DFT (LDA) predicts that a (100)-oriented TiO2/GeO2 superlattice in the rutile structure (2 and 1 cation planes in turn, stress-free, space group Pnnm, the ideal rutile cell's axes, single domain at 0 K and fixed strain) (remark: the same calculation in r2SCAN+rVV10 missed its lab check; undoped rutile TiO2 comes out much too soft) has an avg. static dielectric constant κ of 65.3, a static dielectric constant perpendicular to the layers of 35.1, a static dielectric constant along a of 35.1, an ε_b(0) of 36.4 and a static dielectric constant along c of 124. DFT (LDA) predicts that vacancy-compensated Gd-doped Hf0.5Zr0.5O2 (monoclinic, P21/c) with 6.25% Gd on cation sites and 1.56% vacancies on O sites (epitaxially strained to the (001) plane of the polar phase at 0% biaxial strain, in its own lowest-energy orientation, single Hf15Zr15Gd2O63 SQS) (remark: not checked against measurements) has a tr(ε^S)/3 (static, relative) of 18.1, a clamped out-of-plane static dielectric constant with the long axis normal to the film and the 2-fold axis in-plane of 15.4, an ε_∞ (mean) of 5.08, an ε_min^S (static, smallest principal value) of 15.1, a middle principal static relative permittivity at fixed strain of 19.1 and a maximum principal value of the clamped static dielectric tensor (constant strain) of 20.0. DFT (LDA) predicts that ZrO2 in the monoclinic P21/c phase, Al substituting on 12.5% of cation sites and F on 6.25% of anion sites (fully relaxed, single Zr28Al4O60F4 SQS) has a tr(ε^S)/3 (static, relative) of 18.4, an ε_min^S (static, smallest principal value) of 15.6, a middle principal static relative permittivity at fixed strain of 19.0 and a maximum principal value of the clamped static dielectric tensor (constant strain) of 20.5. DFT-PBEsol gives rutile TiO2 with 2 Y for Ti and 1 O vacancy in 8 formula units (lowest arrangement found, (101) film clamped to the lattice of SnO2, space group P1, the ideal rutile cell's axes, single domain at 0 K and fixed strain) (remark: the same calculation in r2SCAN+rVV10 missed its lab check; undoped rutile TiO2 comes out much too soft) an avg. static dielectric constant κ of 36.4, a static dielectric constant perpendicular to the film of 40.3, a static dielectric constant along a of 32.2, an ε_b(0) of 32.1 and a static dielectric constant along c of 44.9. r2SCAN+rVV10 gives the tetragonal P42/nmc phase of Hf0.5Zr0.5O2 with 6.25% of the O sublattice left vacant without charge compensation (fully relaxed, single Hf16Zr16O60 SQS) (remark: this method missed its lab check) a tr(ε^S)/3 (static, relative) of 61.2, an ε_min^S (static, smallest principal value) of 18.7, a middle principal static relative permittivity at fixed strain of 68.7 and a maximum principal value of the clamped static dielectric tensor (constant strain) of 96.1. r2SCAN+rVV10 gives polar orthorhombic (Pca21) Hf0.5Zr0.5O2 with Fe on 12.5% of the cation sites and compensating vacancies on 3.12% of the O sites (stress-free, one quasi-random Hf14Zr14Fe4O62 cell) a tr(ε^S)/3 (static, relative) of 24.9, a static dielectric tensor component ε_11 at fixed strain, with 1 along the long axis a of 21.0, a strain-clamped static dielectric constant ε_bb of 24.8 and an ε_33^S (static, polar axis c) of 29.0. r2SCAN+rVV10 with PBEsol's Born charges and ε∞ gives Te-doped anatase TiO2 (1 Te replacing Ti per 8 f.u.) (stress-free, space group Cm, the ideal anatase cell's axes a ≤ b, single domain at 0 K and fixed strain) (remark: this method missed its lab check; functionals disagree on whether it's polar; the cell is polar, so this may be a frozen ferroelectric's response) an avg. static dielectric constant κ of 51.3, a static dielectric constant along a of 65.5, an ε_b(0) of 57.9 and a static dielectric constant along c of 30.4. r2SCAN+rVV10 predicts that tetragonal (P42/nmc) ZrO2 (clamped to the polar phase's (011) plane at +3% biaxial strain, in its own lowest orientation) (remark: this method missed its lab check; the tetragonal cell is distorted, and is tetragonal only on average; linear only in small fields) has a tr(ε^S)/3 (static, relative) of 33.5, a static permittivity normal to the film at fixed strain, with its fourfold axis in the film's plane of 36.1, an ε_min^S (static, smallest principal value) of 18.2, a middle principal static relative permittivity at fixed strain of 36.1 and a maximum principal value of the clamped static dielectric tensor (constant strain) of 46.2. DFT-r2SCAN predicts that (Sc, Nb)-codoped t-ZrO2 (P42/nmc) with dopants on 3.12% and 3.12% of cation sites, respectively (fully relaxed, single Zr30ScNbO64 SQS) (remark: the same calculation in r2SCAN+rVV10 missed its lab check) has a tr(ε^S)/3 (static, relative) of 58.9, an ε_min^S (static, smallest principal value) of 18.3, a middle principal static relative permittivity at fixed strain of 78.1 and a maximum principal value of the clamped static dielectric tensor (constant strain) of 80.2. DFT-HSE06 gives (Ba, Nb)-codoped t-ZrO2 (P42/nmc) with dopants on 3.12% and 6.25% of cation sites, respectively (fully relaxed, single Zr29Nb2BaO64 SQS) (remark: the same calculation in r2SCAN+rVV10 missed its lab check; the tetragonal cell is distorted, and is tetragonal only on average; the cell is held, and may deform if free) a tr(ε^S)/3 (static, relative) of 43.0, an ε_min^S (static, smallest principal value) of 20.7, a middle principal static relative permittivity at fixed strain of 51.1 and a maximum principal value of the clamped static dielectric tensor (constant strain) of 57.1. r2SCAN+rVV10 predicts that 25 cat.% Zr-doped tetragonal HfO2 (P42/nmc), dopants filling adjacent cation planes in turn normal to the polar-phase b axis (Hf24Zr8O64 supercell, zero stress) (remark: this method missed its lab check; functionals disagree widely) has a tr(ε^S)/3 (static, relative) of 69.3, an ε_min^S (static, smallest principal value) of 17.3, a middle principal static relative permittivity at fixed strain of 92.9 and a maximum principal value of the clamped static dielectric tensor (constant strain) of 97.7. DFT (LDA) predicts that vacancy-compensated La-doped Hf0.75Zr0.25O2 (monoclinic, P21/c) with 6.25% La on cation sites and 1.56% vacancies on O sites (fully relaxed, single Hf23Zr7La2O63 SQS) has a tr(ε^S)/3 (static, relative) of 18.6, an ε_min^S (static, smallest principal value) of 15.4, a middle principal static relative permittivity at fixed strain of 19.4 and a maximum principal value of the clamped static dielectric tensor (constant strain) of 20.9.